Computed values

PET-OMat-S (machine-learned potential) gives SnSi3CGe3 [Amm2] a bulk modulus B0 of 68 GPa.
PET-OMat-S (machine-learned potential) gives YTaP2Cl2 [R-3m] a Hill-averaged shear modulus GH of 16.36 GPa, an aggregate Young's modulus Y (VRH) of 45.09 GPa, a single-crystal elastic constant C11 of 93.31 GPa, a single-crystal elastic constant C12 of 68.28 GPa, a single-crystal elastic constant C13 of 48.64 GPa and a single-crystal elastic constant C33 of 62.82 GPa.
Experiment gives ZrO2 (Fm-3m) a Young's modulus of 210 GPa (cubic), a C11 of 410 GPa (cubic, single crystal), a C12 of 110 GPa (cubic, single crystal, Y2O3-stabilised, 4-20 wt% Y2O3) and a C44 of 60 GPa (cubic, single crystal, Y2O3-stabilised, 4-20 wt% Y2O3). Experiment gives ZrO2 (monoclinic, P21/c) a shear modulus of 96 GPa (polycrystal, 298 K). PBE gives cubic ZrO2 [Fm-3m] a Hill-averaged shear modulus GH of 116.3 GPa, an aggregate Young's modulus Y (VRH) of 300.1 GPa, a single-crystal elastic constant C11 of 529.9 GPa, a single-crystal elastic constant C12 of 92.82 GPa and a single-crystal elastic constant C44 of 74.11 GPa.
PBE+D3(BJ) predicts that Mg2ZnCl6 [C2/m] (+2% biaxial strain in the (001) plane) has a mean atomic volume of 22.4 Å^3/atom.
PBE gives GeSi5 [P3m1] (+1% uniaxial strain along [0001]) a mean atomic volume of 21.0 Å^3/atom.
PET-MAD-S 1.6 (machine-learned potential) predicts that Sc4In3YN8 [Pm] ((001) in-plane biaxial strain of +1.6%) has a ΔE vs. the undeformed cell of 8.024 meV/atom and a mean in-plane stress σ∥ (positive = tensile) of 6.421 GPa.
SevenNet-l3i5 (machine-learned potential) gives Cd3MgSn2O8 [Pm] ((100) in-plane biaxial strain of -2%) a ΔE vs. the undeformed cell of 7.050 meV/atom and a mean in-plane stress σ∥ (positive = tensile) of -4.519 GPa.
PBE predicts that LaPdCu4 [R3m] (at 12 GPa) has an electronic density of states near the Fermi level (within about 0.2 eV) of 0.469 states/eV per atom.
In experiments on unstrained ScN (Fm-3m), the Debye temperature is 721 K. WC predicts that ScN [Fm-3m] (cell parameters taken from InN) has a polycrystalline P-wave velocity of 8.490 km/s, a S-wave velocity of the polycrystalline material of 5.463 km/s and a Debye temperature from elastic constants of 768.2 K.
PBEsol predicts that SrCaRu2O6 [I-42m] has a ΔEf of -1.90 eV atom⁻¹.
HSE06@PBE predicts that GeSi2N4 [Cc] ((001) in-plane biaxial strain of -2%) has a calculated direct gap Eg,dir of 5.084 eV.
GW (G0W0 from PBE) predicts that WMo3S8 [Pmm2] has a calculated direct gap Eg,dir of 2.010 eV.